Computed values

compound & case & method & result \\
\hline
Si(100)-(2×1), with one NH2 and one H on each dimer, and every NH2 on the same side of the row & reaction N-H* + SiH3(NiPr2) → N-SiH3* + HNiPr2 (first ligand exchange), 1.18 nm² cell & r²SCAN+rVV10 & change in the cell's outward dipole (after the step, with any gaseous product gone, from the surface before the step) -0.03 e Å \\
α-cristobalite SiO2(101) slab terminated by 4.9 single Si–OH groups per nm² of surface & etch step (*O)3SiF + HF(g) → (*O)2SiF2 + *OH (HF breaking the Si-O back bond; biaxially strained by +4%), lateral cell size: 1.76 nm² & r²SCAN+rVV10 & change in the cell's outward dipole (with the products adsorbed, from the surface before the step) 0.04 e Å \\